DFT results

Formula, Case, Functional, Remark, ¹⁷O NMR quadrupolar coupling parameter C_Q [MHz]
amorphous InGaZnO4 cooled from the melt at 3 K/ps, "O atom (bonded to 2 In and 1 Ga; 3.15 Å from the defect) at an O vacancy (charge 0; the missing O was bonded to 1 In and 2 Ga; nearest metals Ga at 1.5 Å, Ga at 1.7 Å, In at 2.4 Å, In at 3.2 Å and Ga at 3.6 Å)", LAK on r²SCAN geometries, such values missed their lab check; a learned potential made the glass, 5.09